Calculated properties

Crystal; Space group; Case; Theory; Result; experimental value
CsOH·3H2O; #14; neutral V_O; r2SCAN+rVV10; change in net magnetic moment per vacancy 0.00 Bohr magnetons; -
PbS; Cmcm; -; r2SCAN+rVV10; "ρ 7.70 g/cm³; ΔE vs. competing phases 19 meV per atom; cohesion energy 3.74 eV per atom"; "PbS (NaCl type, Fm-3m): cohesive energy = 135.9 kcal/mol; PbS (cubic, Fm-3m): density = 7.5 g/cm³"
Li2PtS2; Cmc21; -; rev-vdW-DF2; volume 16.3 A^3/atom; -
HgMgO2; #166; -; r2SCAN; volume 13.3 A^3/atom; -